At the ωB97X-D3(BJ) level, the transition state of the gas-phase protolysis AlH(CH3)2 + H2O2 → AlH(CH3)(OOH) + CH4 (singlet path) shows a d(Al–C) of the breaking bond of 2.11 Å, a Mayer bond order of the breaking Al–C bond of 0.69, a d(H–O) of the breaking bond of 1.18 Å, a Mayer bond order of the breaking H–O bond of 0.50, an Al···O separation in the nascent bond of 1.95 Å and an Al–O Mayer bond order (forming bond) of 0.53.